DFT results

PBE run on orthorhombic Rb2Pd3Te4 (space group Fddd, #70), +1% uniaxial strain along [100] finished: lattice constant a = 6.978 Å, lattice constant b = 11.92 Å, lattice constant c = 28.83 Å, density = 5.542 g/cm³, mean distance to the nearest neighbour = 2.940 Å, shortest distance from Te to its first shell of neighbours = 2.647 Å
PBEsol run on tetragonal niobium dioxide (NbO2) (space group I41/amd, #141), -3% biaxial strain in the (001) plane finished: lattice constant a = 3.882 Å, lattice constant c = 8.794 Å, density = 6.260 g/cm³, mean distance to the nearest neighbour = 1.941 Å, shortest distance from Nb to its first shell of neighbours = 1.941 Å, longest distance from Nb to its first shell of neighbours = 2.162 Å [measured: unstrained NbO2 (I41/a): density 5.9 g/cm³ (single crystal, 293 K)]
PBE run on orthorhombic ZrTiSi2 (space group Pmn21, #31), -3% uniaxial strain along [100] finished: lattice constant a = 3.615 Å, lattice constant b = 6.867 Å, lattice constant c = 5.208 Å, density = 5.015 g/cm³, mean distance to the nearest neighbour = 2.523 Å, shortest distance from Ti to its first shell of neighbours = 2.567 Å
PBEsol run on monoclinic Y6ScGaN8 (space group C2/m, #12), -1.5% uniaxial strain along [010] finished: lattice constant a = 21.94 Å, lattice constant b = 3.297 Å, lattice constant c = 5.893 Å, density = 5.957 g/cm³, mean distance to the nearest neighbour = 2.319 Å, shortest distance from N to its first shell of neighbours = 2.213 Å
PBE run on Rh11Co4Zn (space group P2/m) finished: lattice constant a = 6.350 Å, lattice constant b = 5.721 Å, lattice constant c = 6.472 Å, β of the conventional cell = 90.50 °
PBEsol run on SmCo2Al3 (space group P6/mmm), +0.5% biaxial strain in the (0001) plane finished: lattice constant a = 5.409 Å, lattice constant c = 3.757 Å, density = 6.091 g/cm³, mean distance to the nearest neighbour = 2.556 Å, shortest distance from Co to its first shell of neighbours = 2.443 Å, longest distance from Co to its first shell of neighbours = 2.443 Å
r2SCAN run on orthorhombic YAlZrO5 (space group Amm2, #38), at 6 GPa finished: lattice constant a = 10.45 Å, lattice constant b = 3.826 Å, lattice constant c = 10.38 Å, density = 4.593 g/cm³, mean distance to the nearest neighbour = 1.968 Å, mean distance from the Y site to its 6 nearest neighbours = 2.189 Å
PBEsol run on tetragonal vanadyl molybdate (VMoO5) (space group I4mm, #107) finished: lattice constant a = 5.064 Å, lattice constant c = 8.890 Å, density = 3.305 g/cm³, mean distance to the nearest neighbour = 1.805 Å